First-principles data

crystal	space group	case	theory	remark	substitution energy E$_{sub}$ [eV]
CuInTe$_2$ (copper indium telluride)	I-42d	substitutional Co on the Cu site, 1 in every 8 substituted	PBEsol	doubtful	0.9